Simulation summary

1. Sn$_{3}$Se$_{3}$S, neutral Vac$_{Sn}$ defect (next to 1 S and 3 Se) in a sheet, 28-atom cell: WC (remark: doubtful) ionisation energy 4.92 eV
2. Ag$_{2}$SiSe$_{3}$(010) surface [Cmc2$_{1}$, no. 36], 10.8 Å film: hybrid DFT (HSE06) ionisation energy 5.96 eV
3. Cu$_{2}$ZnI$_{4}$(101) surface [I-42m, no. 121], 10.6 Å film: sX-LDA ionisation energy 6.71 eV
4. LiSnBr$_{3}$, freestanding sheet: hybrid DFT (HSE06) ionisation energy 7.00 eV